First-principles data

Formula & Symmetry & Functional & Remark & Result & observed \\
\hline
film of ZrSi$_2$(010) (Cmcm) on 4H SiC(11-20) & - & r2SCAN+rVV10 & - & d$_{min}$ (film–substrate) 1.91 angstrom; interface dipole (ID) 0.768 eV & - \\
P42/mnm MgF2(100) on P63/mmc GaS(0001) & - & r2SCAN+rVV10 with HSE06 band edges & - & valence band lineup (MgF$_2$ measured from GaS) -5.21 eV; conduction band lineup (MgF$_2$ measured from GaS) 2.14 eV & - \\
(10-11)-oriented zirconium(III) nitride surface & No. 194 & DFT-r2SCAN & - & E$_{surf}$ 2.27 J/m2 & - \\
Mg-Ir-Be compound Mg$_2$Ir$_2$Be & No. 127 & DFT-r2SCAN & the magnetic order is undecided & largest atomic magnetic moment 0.26 μ_B; μ_0M_s 0.00 T; unsigned degree of spin polarisation at E$_F$ 0.00 %; ferromagnetic stabilization energy relative to the lowest competing magnetic order -2 meV per magnetic atom & - \\
film of SrCl$_2$(110) (Fm-3m) on Mg$_2$Sn(110) (Fm-3m), lattice match 4 & - & r2SCAN+rVV10 & - & separation work 0.472 J/m2; d$_{min}$ (film–substrate) 2.52 angstrom; interface dipole (ID) -2.16 eV & - \\
P2/c NiWO4(120) on C2/c Nb2O5(100) & - & r2SCAN+rVV10 & - & separation work 1.10 J/m2; d$_{min}$ (film–substrate) 1.99 angstrom; interface dipole (ID) 0.583 eV & - \\
Lu$_4$Nb$_5$Mo$_3$Ga$_6$C$_6$ & No. 8 & DFT-PBEsol & - & B$_0$ 154 GPa & - \\
F-43m ZnS(110) on R-3 MgTiO3(01-12) & - & r2SCAN+rVV10 & - & separation work 0.537 J/m2; d$_{min}$ (film–substrate) 2.02 angstrom; interface dipole (ID) 1.16 eV & - \\
film of Pt$_3$Sb on a-SiO$_2$ & - & DFT-r2SCAN & a learned potential made the glass & metal gate effective work function 4.75 eV; vacuum WF of the gate electrode with the dielectric removed 4.70 eV; work of separation W$_{sep}$ without relaxation 0.057 J/m2 & - \\
(010)-oriented PbHg$_3$CdZn$_4$Sn$_3$O$_{16}$ surface & No. 3 & DFT-r2SCAN & - & E$_{surf}$ 0.67 J/m2 & - \\
ZrO$_2$(001) (P4$_2$/nmc)/Ge(100) (Fd-3m) interface & - & r2SCAN+rVV10 with HSE06 band edges & - & valence band lineup (ZrO$_2$ measured from Ge) -4.45 eV; conduction band lineup (ZrO$_2$ measured from Ge) 0.569 eV & the interface of Ge with ZrO2: valence band offset 3.36 eV (Ge's edge is the higher, PLD film, XPS), conduction band offset 1.79 eV (ZrO2's edge is the higher, film, oxide grown by PLD, XPS) \\
BaCdAsF & P4/nmm & DFT-HSE06 & or more & HSE06 hole effective mass along the heaviest direction 50 m_e & - \\
film of LaAlO$_3$(110) (Pm-3m) on GeSb$_2$Te$_4$(0001) (R-3m) & - & r2SCAN+rVV10 & - & separation work 0.370 J/m2; d$_{min}$ (film–substrate) 3.18 angstrom; interface dipole (ID) 0.0819 eV & - \\
interface of In$_{0.8125}$Ga$_{0.1875}$As$_{0.6875}$P$_{0.3125}$ with In$_{0.875}$Ga$_{0.125}$As$_{0.1875}$P$_{0.8125}$ on InP(001) & - & HSE06+SOC & - & conduction band lineup (In$_{0.875}$Ga$_{0.125}$As$_{0.1875}$P$_{0.8125}$ measured from In$_{0.8125}$Ga$_{0.1875}$As$_{0.6875}$P$_{0.3125}$) 0.197 eV; valence band lineup (In$_{0.8125}$Ga$_{0.1875}$As$_{0.6875}$P$_{0.3125}$ measured from In$_{0.875}$Ga$_{0.125}$As$_{0.1875}$P$_{0.8125}$) 0.260 eV; calculated band gap E$_g$ of In$_{0.8125}$Ga$_{0.1875}$As$_{0.6875}$P$_{0.3125}$ 0.728 eV; calculated band gap E$_g$ of In$_{0.875}$Ga$_{0.125}$As$_{0.1875}$P$_{0.8125}$ 1.19 eV & - \\
NaBr(100) (Fm-3m)/Sr$_2$NI(0001) (R-3m) interface & - & r2SCAN+rVV10 with HSE06 band edges & - & valence band lineup (NaBr measured from Sr$_2$NI) -1.53 eV; conduction band lineup (NaBr measured from Sr$_2$NI) 1.01 eV & - \\
W(110) (Im-3m)/LaTaO$_4$(100) (P2$_1$/c) stack & - & r2SCAN+rVV10 with HSE06 band edges & this method failed a lab check: a barrier's change between two metals on one substrate & electron Schottky barrier 0.516 eV; hole Schottky barrier 4.48 eV & - \\
germanium-I & - & DFT-HSE06 & - & assured electron DOS mass m$_{de}$ calculated with the HSE06 hybrid functional 0.08 m_e; minimum vertical separation between the two lowest conduction bands near the CBM (HSE06, up to 5 eV) 2.18 eV & - \\
potassium indium oxide KInO$_2$ & No. 166 & r2SCAN+rVV10 & - & net magnetic moment μ 0.00 μ_B/atom & - \\
film of SrTiO$_3$(110) (Pm-3m) on AgScO$_2$(01-12) (R-3m) & - & r2SCAN+rVV10 & - & separation work 1.27 J/m2; d$_{min}$ (film–substrate) 1.83 angstrom; interface dipole (ID) 0.254 eV & - \\
film of Ni$_3$S$_2$(10-11) (R32) on BN(100) (F-43m) & - & r2SCAN+rVV10 & - & d$_{min}$ (film–substrate) 1.88 angstrom; interface dipole (ID) -0.166 eV & - \\
Ag(111) (Fm-3m)/GaF$_3$(01-12) (R-3c) stack, lattice match 4 & - & r2SCAN+rVV10 with HSE06 band edges & this method failed a lab check: a barrier's change between two metals on one substrate & electron Schottky barrier 0.405 eV; hole Schottky barrier 7.36 eV & - \\
HfSeS/PtSeTe van der Waals heterostructure & - & r2SCAN+rVV10 & unreliable, as it has next to no gap & interfacial binding energy (E$_b$) 14.3 meV/Å²; interlayer distance 3.56 angstrom; interfacial dipole shift 0.134 eV & - \\
P-3m1 HfTe2(0001) on Fm-3m Na2Te(111) & - & r2SCAN+rVV10 & - & d$_{min}$ (film–substrate) 3.15 angstrom; interface dipole (ID) 0.539 eV & - \\
BiITe/antimonene van der Waals heterostructure & - & r2SCAN+rVV10 with HSE06 band edges & this method failed a lab check: barrier for holes & valence band lineup (antimonene measured from BiITe) 0.900 eV & - \\